[r2SCAN with semicore states] non-crystalline In–Ga–Zn oxide with [In]:[Ga]:[Zn] = 5:1:6, O atom (bonded to 3 In at 2.06 to 2.11 Å), melt-quench model no. 6, without defects (remark: such values missed their lab check; a learned potential made the glass): ¹⁷O C_Q = 4.89 MHz
[LAK on r2SCAN geometries] amorphous GaZnO_x (Ga/Zn = 2/1), O atom (bonded to 2 Ga and 1 Zn; 3.54 Å from the defect) at interstitial H (charge -1; as H on metal; nearest metals Ga at 1.6 Å, Ga at 3.3 Å, Ga at 3.4 Å, Ga at 3.5 Å and Ga at 3.5 Å) (remark: such values missed their lab check; a learned potential made the glass; usually not the lowest form at this charge): ¹⁷O C_Q = 4.45 MHz
[LAK on r2SCAN geometries] non-crystalline In–Ga–Zn oxide with [In]:[Ga]:[Zn] = 2:1:2, O atom (bonded to 2 Ga and 1 Zn at 1.83 to 2.00 Å), melt-quench model no. 6, without defects (remark: such values missed their lab check; a learned potential made the glass): ¹⁷O C_Q = 4.35 MHz
[HSE06 on r2SCAN geometries] amorphous InGaZnO4 (cooled at 270 K/ps), O atom (bonded to 1 In and 2 Ga; 3.38 Å from the defect) at an O vacancy with one H 2.1 Å away (charge -1; as H on metal; the missing O was bonded to 1 Ga and 3 Zn; the metals nearest to the vacant site are Ga at 1.7 Å, Zn at 1.8 Å, Zn at 2.0 Å, Zn at 2.6 Å and Zn at 2.7 Å) (remark: such values missed their lab check; a learned potential made the glass; it may ionize in a larger cell; metals trap two of the electrons, and in HSE06 such forms are almost never as stable as charge +1; includes a lasting rearrangement of the glass): ¹⁷O C_Q = 5.29 MHz
[HSE06 on r2SCAN geometries] amorphous GaZnO_x (Ga/Zn = 1/5), O atom (bonded to 1 Ga and 2 Zn; 3.11 Å from the defect) at interstitial H (charge +1; as a hydroxyl; nearest metals Zn at 2.4 Å, Zn at 2.5 Å, Zn at 2.5 Å, Zn at 2.6 Å and Zn at 2.6 Å) (remark: such values missed their lab check; a learned potential made the glass): ¹⁷O C_Q = 6.09 MHz
[r²SCAN] amorphous In-Zn oxide (In:Zn = 2:1), O atom (bonded to 2 In and 2 Zn; 2.77 Å from the defect) at two interstitial H from a split H2 (charge 0; as one H on metal and a hydroxyl; the metals nearest to either H are Zn at 1.8 Å, In at 2.0 Å, Zn at 2.5 Å, In at 2.6 Å and In at 2.6 Å) (remark: such values missed their lab check; a learned potential made the glass): ¹⁷O C_Q = -3.77 MHz, asymmetry ηQ of the quadrupole coupling tensor = 0.50
[r²SCAN] amorphous InZnO_x (In/Zn = 1/1), O atom (bonded to 2 In and 2 Zn; 3.52 Å from the defect) at interstitial H (charge -1; as H on metal; nearest metals Zn at 1.7 Å, In at 1.9 Å, Zn at 2.9 Å, Zn at 3.3 Å and Zn at 3.4 Å) (remark: such values missed their lab check; a learned potential made the glass; usually not the lowest form at this charge; includes a lasting rearrangement of the glass): ¹⁷O C_Q = -3.48 MHz, asymmetry ηQ of the quadrupole coupling tensor = 0.31
[LAK on r2SCAN geometries] non-crystalline In–Ga–Zn oxide with [In]:[Ga]:[Zn] = 1:4:1, O atom (neighbours Ga at 1.82 Å (which has 3 O), Ga at 1.86 Å (5 O), Zn at 2.02 Å (5 O); 2.86 Å from the defect) at interstitial H (charge -1; as H on metal; nearest metals Ga at 1.6 Å, Zn at 1.8 Å, Ga at 2.8 Å, Ga at 2.9 Å and In at 3.1 Å) (remark: such values missed their lab check; a learned potential made the glass; usually not the lowest form at this charge; includes a lasting rearrangement of the glass; the sign means little, as η is near 1): ¹⁷O C_Q = 4.87 MHz, asymmetry ηQ of the quadrupole coupling tensor = 0.94
[LAK on r2SCAN geometries] non-crystalline In2O3, O atom (bonded to 4 In; 2.87 Å from the defect) at an O vacancy holding two H (charge 0; as two H on metals; the missing O was bonded to 3 In; nearest metals In at 2.2 Å, In at 2.3 Å, In at 2.4 Å, In at 3.2 Å and In at 3.2 Å) (remark: such values missed their lab check; a learned potential made the glass): ¹⁷O C_Q = 1.49 MHz
[HSE06 on r2SCAN geometries] non-crystalline In–Ga–Zn oxide with [In]:[Ga]:[Zn] = 3:2:1, O atom (bonded to 2 In and 2 Ga; 3.62 Å from the defect) at an O vacancy (charge +2; the missing O was bonded to 3 In and 1 Zn; nearest metals In at 2.3 Å, In at 2.3 Å, Zn at 2.5 Å, In at 2.5 Å and Ga at 3.4 Å) (remark: such values missed their lab check; a learned potential made the glass; includes a lasting rearrangement of the glass): ¹⁷O C_Q = -1.55 MHz
[LAK on r2SCAN geometries] amorphous InGaO_x (In/Ga = 3/1), O atom (bonded to 3 In at 2.07 to 2.14 Å) (the lower in coupling of 2 such), melt-quench model no. 5, without defects (remark: such values missed their lab check; a learned potential made the glass): ¹⁷O C_Q = 2.75 MHz
[LAK on r2SCAN geometries] amorphous InGaO_x (In/Ga = 1/1), O atom (bonded to 1 In and 2 Ga; 2.08 Å from the defect) at an O vacancy holding two H (charge +2; as one H on metal and a hydroxyl; the missing O was bonded to 2 In and 1 Ga; nearest metals Ga at 1.8 Å, In at 2.3 Å, In at 2.9 Å, In at 3.7 Å and Ga at 3.7 Å) (remark: such values missed their lab check; a learned potential made the glass; the sign means little, as η is near 1): ¹⁷O C_Q = -3.11 MHz
[r2SCAN with semicore states] amorphous Ga-Zn oxide (Ga:Zn = 1:2), O atom (bonded to 2 Ga and 2 Zn at 1.87 to 2.19 Å), defect-free, quenched sample 3 (remark: such values missed their lab check; a learned potential made the glass): ¹⁷O C_Q = 1.99 MHz
[LAK on r2SCAN geometries] amorphous InGaO_x (In/Ga = 1/2), O atom (bonded to 2 In and 1 Ga; 3.45 Å from the defect) at an O vacancy with one H 2.3 Å away (charge -1; as H on metal; the missing O was bonded to 1 In and 3 Ga; the metals nearest to the vacant site are Ga at 1.6 Å, Ga at 1.7 Å, Ga at 2.3 Å, In at 2.7 Å and Ga at 3.3 Å) (remark: such values missed their lab check; a learned potential made the glass; metals trap two of the electrons, and in HSE06 such forms are almost never as stable as charge +1; the sign means little, as η is near 1): ¹⁷O C_Q = -4.00 MHz
[HSE06 on r2SCAN geometries] non-crystalline In–Ga–Zn oxide with [In]:[Ga]:[Zn] = 2:1:3, O atom (bonded to 1 In, 1 Ga and 1 Zn; 2.86 Å from the defect) at an O vacancy (charge 0; the missing O was bonded to 1 Ga and 2 Zn; nearest metals Ga at 1.4 Å, Zn at 1.5 Å, Zn at 2.1 Å, Zn at 3.1 Å and In at 3.5 Å) (remark: such values missed their lab check; a learned potential made the glass): ¹⁷O C_Q = 3.38 MHz
[r²SCAN] amorphous In-Zn oxide (In:Zn = 1:2), O atom (bonded to 2 In and 2 Zn; 2.89 Å from the defect) at an O vacancy holding one H (charge -1; as H on metal; the missing O was bonded to 2 In and 2 Zn; nearest metals Zn at 1.9 Å, In at 2.1 Å, In at 2.3 Å, Zn at 2.7 Å and Zn at 3.2 Å) (remark: such values missed their lab check; a learned potential made the glass; it may ionize in a larger cell; metals trap two of the electrons, and in HSE06 such forms are almost never as stable as charge +1): ¹⁷O C_Q = -1.27 MHz, asymmetry ηQ of the quadrupole coupling tensor = 0.71
[r²SCAN] amorphous GaZnO_x (Ga/Zn = 1/1), O atom (bonded to 1 Ga and 3 Zn; 3.44 Å from the defect) at interstitial H (charge +1; as a hydroxyl; nearest metals Zn at 2.4 Å, Zn at 2.4 Å, Zn at 2.6 Å, Ga at 2.7 Å and Zn at 2.7 Å) (remark: such values missed their lab check; a learned potential made the glass; includes a lasting rearrangement of the glass): ¹⁷O C_Q = 0.90 MHz, asymmetry ηQ of the quadrupole coupling tensor = 0.72
[LAK on r2SCAN geometries] non-crystalline In–Ga–Zn oxide with [In]:[Ga]:[Zn] = 1:1:2, O atom (bonded to 2 In, 1 Ga and 1 Zn at 1.88 to 2.22 Å), melt-quench model no. 7, without defects (remark: such values missed their lab check; a learned potential made the glass): ¹⁷O C_Q = -1.91 MHz
[r²SCAN] non-crystalline In–Ga–Zn oxide with [In]:[Ga]:[Zn] = 1:3:6, O atom (bonded to 1 Ga and 3 Zn; 2.83 Å from the defect) at an O vacancy holding one H (charge -1; as H on metal; the missing O was bonded to 1 In, 1 Ga and 2 Zn; nearest metals Zn at 1.6 Å, Zn at 1.8 Å, Ga at 2.2 Å, In at 2.3 Å and Zn at 2.6 Å) (remark: such values missed their lab check; a learned potential made the glass; it may ionize in a larger cell; metals trap two of the electrons, and in HSE06 such forms are almost never as stable as charge +1): ¹⁷O C_Q = 3.21 MHz, asymmetry ηQ of the quadrupole coupling tensor = 0.53
[LAK on r2SCAN geometries] amorphous InGaO_x (In/Ga = 2/1), O atom (bonded to 1 In and 2 Ga at 1.87 to 2.17 Å), melt-quench model no. 5, without defects (remark: such values missed their lab check; a learned potential made the glass): ¹⁷O C_Q = 4.89 MHz
[LAK on r2SCAN geometries] amorphous In-Ga-Zn oxide (In:Ga:Zn = 1:1:4), O atom (bonded to 2 In and 2 Zn; 3.31 Å from the defect) at an O vacancy (charge 0; the missing O was bonded to 1 In and 2 Zn; nearest metals Zn at 1.6 Å, Zn at 1.7 Å, In at 1.8 Å, Zn at 2.8 Å and In at 3.0 Å) (remark: such values missed their lab check; a learned potential made the glass): ¹⁷O C_Q = -1.73 MHz
[LAK on r2SCAN geometries] amorphous InZnO_x (In/Zn = 5/1), O atom (bonded to 4 In; 2.85 Å from the defect) at an O vacancy holding one H (charge +1; as H on metal; the missing O was bonded to 2 In and 1 Zn; nearest metals Zn at 1.9 Å, In at 2.2 Å, In at 2.6 Å, Zn at 2.7 Å and In at 3.3 Å) (remark: such values missed their lab check; a learned potential made the glass; includes a lasting rearrangement of the glass): ¹⁷O C_Q = 3.82 MHz
[LAK on r2SCAN geometries] amorphous GaZnO_x (Ga/Zn = 5/1), O atom (bonded to 3 Ga; 3.38 Å from the defect) at an O vacancy holding two H (charge +2; as one H on metal and a hydroxyl; the missing O was bonded to 3 Ga; nearest metals Ga at 1.9 Å, Ga at 2.0 Å, Ga at 2.1 Å, Zn at 3.0 Å and Ga at 3.1 Å) (remark: such values missed their lab check; a learned potential made the glass): ¹⁷O C_Q = 5.43 MHz
[r²SCAN] non-crystalline In–Ga–Zn oxide with [In]:[Ga]:[Zn] = 5:1:3, O atom (bonded to 1 Ga and 3 Zn; 2.76 Å from the defect) at an O vacancy (charge 0; the missing O was bonded to 1 In, 1 Ga and 1 Zn; nearest metals Ga at 1.4 Å, Zn at 1.6 Å, In at 2.1 Å, Zn at 3.3 Å and Zn at 3.4 Å) (remark: such values missed their lab check; a learned potential made the glass): ¹⁷O C_Q = -3.51 MHz, asymmetry ηQ of the quadrupole coupling tensor = 0.56